At the DFT-r2SCAN level, MoPt2 (#139) shows an enthalpy of formation of -0.35 eV/atom. At the DFT-r2SCAN level, LiAgPuS3 (#11) shows a conduction-band effective mass along b of 6.4 mₑ and an effective electron mass in the a direction of 36 mₑ. According to r2SCAN+U+rVV10, KLi2TiCl6 (#2) has a hole effective mass along [1−10] of 3.9 mₑ and a m*h (3° off [110]) of 34 mₑ. According to DFT-r2SCAN, V6Mo5Si (Immm) (remark: metallic, and in good metals electrons carry most of the heat) has a Pugh's ratio B/G of 2.72, a longitudinal wave velocity of 6.55 km/s, a shear sound velocity of 3.25 km/s, an average speed of sound of 3.65 km/s, a θD of 450 K and a lower limit of lattice thermal conductivity of 1.2 W/(m·K). According to r2SCAN+rVV10 shifted to the HSE06 gap, Fr2RbEuCl6 (#166) has an ordinary-ray index of refraction at a wavelength of 589 nm of 1.63 and a n (E ∥ c, λ = 589 nm) of 1.62. At the r2SCAN+rVV10 level, Ag3AuI8 (#12) shows a shortest Au–I bond length of 2.67 Å and a shortest Ag–I bond length of 2.80 Å. According to DFT-r2SCAN, Li2CeF6 (P-31m) has a shortest Li–F bond length of 2.00 Å and a shortest Ce–F bond length of 2.18 Å. According to DFT-r2SCAN, Y3Ni4B4C3 (#139) has an Y 4d contribution to N(EF) in states per eV per Y atom of 0.31, a Ni 3d contribution to N(EF) in states per eV per Ni atom of 0.46, a B 2p contribution to N(EF) in states per eV per B atom of 0.15 and a C 2p contribution to N(EF) in states per eV per C atom of 0.096. According to DFT-r2SCAN, La2RhIrB2N2 (P-4m2) has a C11 of 255 GPa, a C12 of 145 GPa, a C13 of 136 GPa, a C33 of 315 GPa, a C44 of 72.3 GPa and a C66 of 118 GPa. According to r2SCAN+U, CoV2O6 (P21/c) has a 3d orbital population per Co atom (occupied states) of 7.1, a DOS-weighted average of E − E_VBM over occupied Co 3d states of -2.49 eV, a 3d orbital population per V atom (occupied states) of 2.8, a DOS-weighted average of E − E_VBM over occupied V 3d states of -3.98 eV, a 2p orbital population per O atom (occupied states) of 4.8 and a DOS-weighted average of E − E_VBM over occupied O 2p states of -3.24 eV. According to DFT-r2SCAN, Y6CuAu5 (#65) has a cell volume per atom of 22.7 Å3/atom. According to DFT-HSE06, YCmO4 (#166) has a calculated bandgap Eg for a single spin orientation of 5.96 eV. At the DFT-r2SCAN level, Heusler Pd2HfIn shows a 4d orbital population per Pd atom (occupied states) of 9.2, a centroid of the occupied Pd 4d PDOS (EF = 0) of -3.70 eV, a 5d orbital population per Hf atom (occupied states) of 2.8, a centroid of the occupied Hf 5d PDOS (EF = 0) of -2.94 eV, a 5s orbital population per In atom (occupied states) of 1.1 and a centroid of the occupied In 5s PDOS (EF = 0) of -6.58 eV. At the DFT-r2SCAN level, LaYPd5Ga2 (#123) shows an incompressibility of 113 GPa. According to DFT-r2SCAN, Y8C3NSe3 (R-3m) has a bare conduction-electron plasma energy Ep of 2.42 eV, a smallest principal Drude plasma energy ħω_p of 2.00 eV, a lowest plasmon energy ħω_pl of 13.34 eV, a solar absorptivity of the opaque material of 69 %, a visible light transmittance of a 10 nm film of 48 % and a hyperbolic bandwidth of 0.00 eV. At the DFT-r2SCAN level, Ho3WB7 (#63) shows a real permittivity ε′ at 633 nm of 7.7 and an ε2 at 633 nm of 13.